HIMn (space group P6$_{3}$/mmc) by BLYP => maximum spin magnetic moment on a single atom 4.313 μB
Sr4HfCr3O12 (space group Cmmm) by r2SCAN => maximum spin magnetic moment on a single atom 2.000 μB
MgMnO$_{6}$Si$_{2}$ (space group C2/c) by r2SCAN => maximum spin magnetic moment on a single atom 4.570 μB
Mn$_{2}$O$_{7}$Ru$_{2}$ (space group Fd-3m) by r2SCAN => maximum spin magnetic moment on a single atom 4.450 μB
AlSe$_{8}$V$_{4}$ (space group F-43m), in the V$_{4}$AlS$_{8}$ lattice by HSE06 => maximum spin magnetic moment on a single atom 1.464 μB
NbS$_{8}$VW$_{2}$ (space group P3m1) by PBE+D3(BJ) => maximum spin magnetic moment on a single atom 0.781 μB
RbNiF3 (space group Pm-3m) by PBE => maximum spin magnetic moment on a single atom 1.524 μB
Y3FeGa10 (space group Pmmm) by PBE => maximum spin magnetic moment on a single atom 1.420 μB